DFT results

Li₂K₂TeSe₃ (#156), under an applied pressure of 0.5 GPa by PBE+D3(BJ) => hole mass (harmonic mean over directions) 0.993 m_e
ScBiO₃ (#156) by DFT-PBEsol => hole mass (harmonic mean over directions) 0.426 m_e
K2SeBr6 (Fm-3m), +1% uniaxial strain along [111] by DFT-r2SCAN (remark: doubtful) => hole mass (harmonic mean over directions) 1.085 m_e
SnZrCs₄I₁₂ (#166), biaxially strained by +2.25% in the (112̄0) plane, cell otherwise fixed by rev-vdW-DF2 => hole mass (harmonic mean over directions) 1.086 m_e
Cd2ZnCl6 (C2/m), +0.8% biaxial strain in the (010) plane by GLLB-SC (remark: doubtful) => hole mass (harmonic mean over directions) 2.087 m_e
NbTaK₂O₆ (#160), under an applied pressure of 6 GPa by GLLB-SC (remark: doubtful) => hole mass (harmonic mean over directions) 1.676 m_e
Hf2Zr3O10 (I4/mmm), -1.5% biaxial strain in the (001) plane, other dimensions held by DFT-PBE => hole mass (harmonic mean over directions) 0.743 m_e, energy relative to the unstrained cell 10.68 meV/atom, mean in-plane stress, positive in tension -10.14 GPa
SnGeO₄ (#216) by PBEsol+U (remark: doubtful) => hole mass (harmonic mean over directions) 2.276 m_e
SnSi3C4 (Cm) by DFT-PBEsol => hole mass (harmonic mean over directions) 0.668 m_e
SnZnO2 (P4mm) by DFT-r2SCAN (remark: doubtful) => hole mass (harmonic mean over directions) 1.823 m_e
SnTiBa₂O₆ (#99), (001) in-plane biaxial strain of +0.5% by DFT-PBE (remark: doubtful) => hole mass (harmonic mean over directions) 1.132 m_e
InGaAl2Sb4 (Cm) by DFT-r2SCAN => hole mass (harmonic mean over directions) 0.133 m_e
ZrHf₃Ba₄S₁₂ (#2), under uniaxial strain of -1% in the [001] direction by DFT-PBEsol => hole mass (harmonic mean over directions) 0.343 m_e, energy relative to the unstrained cell 0.966 meV/atom, uniaxial stress, positive in tension -1.248 GPa
Rb2CsScF6 (I4/m), +2.4% biaxial strain in the (110) plane, other dimensions held by DFT (LDA) (remark: doubtful) => hole mass (harmonic mean over directions) 3.184 m_e
MoSSe, ultrathin sheet, +0.8% in-plane uniaxial strain perpendicular to the shortest lattice vector by DFT (LDA) => hole mass (harmonic mean over directions) 0.652 m_e, energy relative to the unstrained cell 0.666 meV/atom, uniaxial stress, positive in tension 1.000 N/m
Sr2PbO4-type SnCd₂O₄ by DFT-PBEsol (remark: doubtful) => hole mass (harmonic mean over directions) 2.507 m_e
Zn₄CdMgO₆ (#10), (001) in-plane biaxial strain of +1.6% by DFT-PBE (remark: doubtful) => hole mass (harmonic mean over directions) 0.736 m_e
SrAl2TiO6 (P4/mmm) by DFT-PBE => hole mass (harmonic mean over directions) 0.627 m_e
alpha-AlLiO₂ (#166) by PBE+D3 => hole mass (harmonic mean over directions) 1.753 m_e
BaSrHf2O6 (P4/mmm), +0.5% uniaxial strain along [001] by DFT-r2SCAN (remark: doubtful) => hole mass (harmonic mean over directions) 1.263 m_e
GaSc₂YN₄ (#123), biaxially strained by +1.5% in the (001) plane, cell otherwise fixed by DFT-PBE => hole mass (harmonic mean over directions) 0.352 m_e, energy relative to the unstrained cell 5.964 meV/atom, mean in-plane stress, positive in tension 5.208 GPa
ZnCdMg₂O₄ (#166) by DFT-PBEsol (remark: doubtful) => hole mass (harmonic mean over directions) 1.083 m_e
SnZrGeSi₃N₈ (#160), under uniaxial strain of +2.4% in the [0001] direction by DFT (LDA) => hole mass (harmonic mean over directions) 0.354 m_e
GeSi2O6 (C2) by PBEsol+D3(BJ) (remark: doubtful) => hole mass (harmonic mean over directions) 3.485 m_e
V₃MnLi₂O₈ (#160), under an applied pressure of 2 GPa by PW91 => hole mass (harmonic mean over directions) 2.304 m_e, largest spin moment on one atom 4.236 μB
AlGa₃PAs₃ (#38), under uniaxial strain of -0.8% in the [010] direction by DFT (LDA) => hole mass (harmonic mean over directions) 0.147 m_e, energy relative to the unstrained cell 0.527 meV/atom, uniaxial stress, positive in tension -0.994 GPa
SnPbO₃ (#99) by DFT (LDA) => hole mass (harmonic mean over directions) 0.856 m_e
AsB3O6 (C2), +2% uniaxial strain along [001] by DFT-r2SCAN => hole mass (harmonic mean over directions) 3.464 m_e, energy relative to the unstrained cell 1.830 meV/atom, uniaxial stress, positive in tension 3.209 GPa
ZnCd₄MgTe₆ (#8) by DFT (LDA) => hole mass (harmonic mean over directions) 0.171 m_e
PtHfS₄ (#10), (001) in-plane biaxial strain of -0.8% by optB88-vdW => hole mass (harmonic mean over directions) 0.600 m_e, energy relative to the unstrained cell 0.919 meV/atom, mean in-plane stress, positive in tension -0.922 GPa
ZrFe₂PbO₆ (#146), uniaxial ε_[0001] = +2%, ε_⊥ = 0 by DFT-PBE => hole mass (harmonic mean over directions) 2.149 m_e, largest spin moment on one atom 3.758 μB, energy relative to the unstrained cell 2.039 meV/atom, uniaxial stress, positive in tension 2.991 GPa
BiTaC2 (P63mc) by DFT-PBE => hole mass (harmonic mean over directions) 0.472 m_e